DFT results

formula  system  theory  result
wurtzite gallium nitride  sodium-for-gallium substitution (Na_Ga), charge -1, Cs but nearly C3v symmetry, local vibrational mode: the 8th highest of 8, mostly of atoms other than the defect's Na, in a phonon gap  r2SCAN meta-GGA  fraction of the mode's kinetic energy on one N atom 2.22 Å from the defect Na atom 0.72; fractional contribution of the defect's sodium atom to the kinetic energy of the mode 0.09; mode kinetic energy fraction on N at 2.19 Å from the defect Na atom (higher value of 2 such neighbors) 0.03; KE(N)/KE(mode) for N at 2.19 Å from defect Na (lower ratio of 2 such atoms) 0.02
Sc- and V-codoped o-HfO₂ (Pca2₁), Sc at 9.38% and V at 9.38% of the cation sublattice  relaxed lattice parameters and positions (zero stress), one Hf₂₆Sc₃V₃O₆₄ SQS, no configurational averaging  r2SCAN+rVV10  mean Bader net atomic charge on scandium 2.13 e; mean Bader net atomic charge on hafnium 2.73 e; mean Bader net atomic charge on vanadium 2.36 e; mean Bader net atomic charge on oxygen -1.32 e